First-principles data

compound; symmetry; system; method; remark; result
tetragonal YHfGe; P4/nmm; neutral Y on the Hf site (Y_Hf), supercell size: 24 atoms; optB86b-vdW; -; DOS within ~0.4 eV of EF 0.819 states/eV per atom
hexagonal MoSi2C3; P63mc; neutral C-site vacancy (V_C) (next to 3 Mo and 1 Si), supercell size: 48 atoms; SOGGA; -; DOS within ~0.4 eV of EF 0.333 states/eV per atom
Ti2NbCo2Al3; Pmm2; -; r2SCAN; -; "DOS within ~0.4 eV of EF 0.665 states/eV per atom; spin polarisation of the electronic states near the Fermi level 20.28 %; maximum site-projected spin moment 1.275 Bohr magnetons"
triclinic Y3Au7Ga4; P-1; neutral Au-site vacancy (V_Au) (next to 6 Au, 2 Ga and 4 Y), supercell size: 28 atoms; PBEsol; doubtful: a label or description may not fit the structure that was computed; DOS within ~0.4 eV of EF 0.461 states/eV per atom
trigonal SnSi5; P3m1; Ge on the Si site (Ge_Si) (site 5 of 10), on 1 of 30 sublattice sites; r2SCAN; -; DOS within ~0.4 eV of EF 0.082 states/eV per atom
hexagonal SrCuGe; P-6m2; -; PBEsol; doubtful; DOS within ~0.4 eV of EF 0.566 states/eV per atom
orthorhombic CuNiIrS4; Imma; neutral Cu-site vacancy (V_Cu), supercell size: 28 atoms; HSE06; -; DOS within ~0.4 eV of EF 0.338 states/eV per atom
monoclinic Pd7Cu3; C2/m; neutral Cu-site vacancy (V_Cu) (next to 2 Cu and 10 Pd), supercell size: 30 atoms; BEEF-vdW; -; DOS within ~0.4 eV of EF 1.059 states/eV per atom
rhombohedral Ca2PtAl3; R-3m; neutral interstitial C (C_i), supercell size: 24 atoms; MS-B86bl; -; DOS within ~0.4 eV of EF 0.426 states/eV per atom
tetragonal ScRh2NiB; P4/mmm; Mn on the Rh site (Mn_Rh), on 1 of 12 sublattice sites; HSE12; -; "DOS within ~0.4 eV of EF 0.129 states/eV per atom; spin polarisation of the electronic states near the Fermi level -39.52 %; net spin magnetisation per cell 2.311 Bohr magnetons; maximum site-projected spin moment 3.017 Bohr magnetons"
monoclinic InGa3N2Sb2; C2; Zn on the In site (Zn_In), on 1 of 4 sublattice sites; r2SCAN; -; DOS within ~0.4 eV of EF 0.190 states/eV per atom
monoclinic MoRuGe4; P21/m; -; PBEsol; -; DOS within ~0.4 eV of EF 0.434 states/eV per atom
orthorhombic Fe3O4; Amm2; Re on the Fe site (Re_Fe) (site 1 of 2), on 1 of 18 sublattice sites; r2SCAN; -; "DOS within ~0.4 eV of EF 0.343 states/eV per atom; spin polarisation of the electronic states near the Fermi level -12.70 %; net spin magnetisation per cell 1.236 Bohr magnetons; maximum site-projected spin moment 3.797 Bohr magnetons"
rhombohedral Mn2Ni3Ge; R-3m; -; PBEsol+SOC; -; "DOS within ~0.4 eV of EF 0.681 states/eV per atom; maximum site-projected spin moment 3.619 Bohr magnetons; maximum absolute m_orb over all atomic sites 0.020 Bohr magnetons"
orthorhombic SrCuO2; -; W on the Cu site (W_Cu), 25% W-doped; rVV10; -; DOS within ~0.4 eV of EF 0.206 states/eV per atom
tetragonal Hf2Zr2O; P4/mmm; neutral Hf-site vacancy (V_Hf) (14-fold site), supercell size: 40 atoms; HSE06; -; DOS within ~0.4 eV of EF 0.625 states/eV per atom